Simulation summary

WSTe (space group R3m), +1.5% shear strain between [0001] and [1-100] by PET-OMAD-S+D3(BJ) (machine-learned potential) -> energy relative to the unstrained structure 0.751 meV atom⁻¹, σ_shear 0.835 GPa